When hcp Ru(10-11) with 7.6 × 10¹⁴ O atoms/cm², randomly deposited and annealed (mean of 2 samples, cut with its top layer 0.34 Å above the next, 105 Å² surface cell) is calculated with r²SCAN + Boltzmann transport (remark: this method missed its lab check), the 1 − p, with p the Fuchs specularity parameter (0 for specular reflection) is 0.880, the dρ/d(1/t) per surface in the thick-film limit, averaged over transport directions is 7.93 μΩ cm nm, the thickness-normalised excess resistivity Δρ·d for one surface of a thick film, current in the [1-210] direction is 8.03 μΩ cm nm and the thickness-normalised excess resistivity Δρ·d for one surface of a thick film, current in the [10-1-2] direction is 7.83 μΩ cm nm.
We ran harmonic transition-state theory on optB88-vdW//rev-vdW-DF2 on cyclo[C(CH2)CHCHCHCH]* + O* → cyclo[C(CH2)CCHCHCH]* + OH* on Pt(111) (remark: the same calculation in rev-vdW-DF2 missed its lab check on barriers) and found that its 200 °C forward rate constant per site at unit coverages, log10(k/s⁻¹) is -1.9, its 300 °C forward rate constant per site at unit coverages, log10(k/s⁻¹) is 0.7, its 400 °C forward rate constant per site at unit coverages, log10(k/s⁻¹) is 2.5 and its log10 of the reverse reaction rate per site in s⁻¹ at unit coverages and 300 °C is 8.5.
We ran HSE06 on r²SCAN geometries on an O vacancy holding one H (charge 0; as H on metal; the missing O was bonded to 1 In, 2 Ga and 1 Zn; nearest metals Ga at 1.8 Å, In at 2.5 Å, Ga at 2.6 Å, Zn at 2.6 Å and Zn at 3.3 Å) in amorphous InGaZnO4 of low density (5.53 g/cm³) (remark: not checked against measurements; a learned potential made the glass; it may ionize in a larger cell; this form is never the stable one in HSE06) and found that its rms EPR linewidth ΔB_rms (whole pattern, In, Ga and H hyperfine structure) is 499.9 mT, its rms width of the whole ESR spectrum from In, Ga and H hyperfine coupling with the dominant nucleus omitted is 6.5 mT and its spin delocalization (participation ratio, fraction of the ~170-atom cell) is 0.028.
We ran PBEsol on r²SCAN+rVV10 geometries on a free-standing HfO2 slab (parent phase: polar orthorhombic Pca21, orientation: (001), cation layers: 6) (polar c axis, +3% in-plane biaxial strain, 1 OH⁻ on the P+ face and 1 H⁺ on the P− face per 28 Å²) (remark: not checked against measurements; sensitive to the arrangement of H) and found that its electron potential energy in vacuum outside the positive polar surface minus that outside the negative one is 0.55 eV.
We ran DD-PBE0 on HSE06 geometries on a F dopant on an O site neighboring the O vacancy in α-quartz silicon dioxide (P3221) (charge 0, spin 1/2, about C1 symmetry, nucleus: O with 2 Si at 1.61 to 1.62 Å, 3.41 Å from the atom with the most spin) and found that its ¹⁷O hyperfine coupling (A_xx + A_yy + A_zz)/3 is -32.0 MHz, its ¹⁷O dipolar hyperfine coupling T (A∥ = a_iso + 2T) is -2.38 MHz, its ¹⁷O quadrupolar coupling constant C_Q is -5.50 MHz and its Voronoi spin population of the atom is 0.018 electrons.
When the etch step (*Si)Si(OH)3 + H2O2(g) → *Si(OH) + Si(OH)4(g) (H2O2 breaking the last Si-Si back bond; once the site has reacted with 2 H2O) on mono-H-terminated Si(100)-(2×1) (one H bonded to each dimer atom) (1.18 nm² surface cell) is calculated with r²SCAN+rVV10, the zero-point energy correction to the activation barrier, relative to the adsorbed state is -0.04 eV, the ΔZPE‡ (separated reactants → TS) is 0.04 eV, the zero-point energy correction to the pre-reaction adsorption energy is 0.08 eV and the ZPE(separated products) − ZPE(separated reactants) is 0.01 eV.
We ran RPBE//rev-vdW-DF2 on the reaction cyclo[C(CC)CHCH(O)CHCHCH]* + O* → cyclo[C(CC)CCH(O)CHCHCH]* + OH* on Mo(111) (remark: not checked against measurements) and found that its reaction energy E_rxn, non-interacting separate adsorbates is 0.03 eV.
We ran r²SCAN + T-matrix and Boltzmann transport on a Ti dopant on an Al site in aluminum nitride (AlN) (charge q = 0, spin moment 1 μ_B, orientationally averaged) (remark: this method missed its lab check; leaves out scattering by the defect's spin or reorientation) and found that its concentration of defects at which the phonon thermal conductivity at 300 K falls by 10% is 4.7e+18 per cm³ and its concentration of defects at which the phonon thermal conductivity at 300 K falls by 50% is 8.7e+19 per cm³.